ZrTaV2Ge2 in P4mm, tetragonal was studied in DFT (r2SCAN), where its DOS near E_F (about ±0.4 eV) equals 0.452 states/eV per atom and its highest Gamma-point phonon wavenumber of the calculated cell equals 327.3 cm^-1.
Within SCAN, A15 Mo3Ga in Pm-3n, cubic is found to have a DOS near E_F (about ±0.4 eV) of 0.418 states/eV per atom.